First-principles data

Bi2Se4Sr in R-3m, #166; r2SCAN+rVV10; average volume per atom: 30 Å³/atom